Computed values

Within BLYP, ScHfZr₂ [Cmmm] is found to have a DOS within ~0.2 eV of EF of 1.413 states/eV per atom and an average electron speed at the Fermi level of 3.817 10⁵ m/s.

Ti₃Ir₂Pt [P4/mmm] (+2.4% (001) biaxial strain) was studied in DFT-LDA, where its atomic volume equals 14.7 Å³ per atom.

half-Heusler MgPtSb [F4̄3m] was studied in DFT (PBEsol), where its electron-phonon coupling strength λ equals 0.389 and its electron mean free path at 300 K equals 10.26 nm.

Sr₄ZnO₅ [I4] was studied in MACE-MPA-0 (machine-learned potential), where its softest optical mode frequency at q = 0 (negative if unstable) equals -99.71 cm^-1.